Calculated properties

[r2SCAN+rVV10 shifted to the HSE06 gap] monoclinic SnGeS2 (Pm, monoclinic): zero-frequency electronic refractive index = 3.53, high-frequency dielectric constant = 12.4, real refractive index (589 nm) = 4.30, optical birefringence (λ → ∞) = 0.331, 589 nm birefringence = 1.097, absorption threshold for vertical transitions at α = 1 μm⁻¹ = 1.16 eV
[r2SCAN+rVV10] LaAgTe2 (P2/m): stiffness coefficient c46 = 2.8 GPa
[DFT (r2SCAN)] monoclinic IrCuS4 (P2_1/c, monoclinic): interband imaginary permittivity ε″ at 0.5 eV = 13, interband imaginary permittivity ε″ at 0.75 eV = 7.5, interband imaginary permittivity ε″ at 1 eV = 8.5, interband imaginary permittivity ε″ at 1.25 eV = 11, interband imaginary permittivity ε″ at 1.5 eV = 14, interband imaginary permittivity ε″ at 2 eV = 12
[hybrid DFT (HSE06)] orthorhombic Zr2CoSrN4 (Cmcm, orthorhombic): theoretical Eg^dir = 1.23 eV